First-principles data

HfNiTiZr (I4/mmm) / DFT-r2SCAN / V/N: 18 Å³ per atom
Al<sub>2</sub>CoNb<sub>4</sub>Ru<sub>3</sub> (C2) / DFT-r2SCAN / V/N: 16 Å³ per atom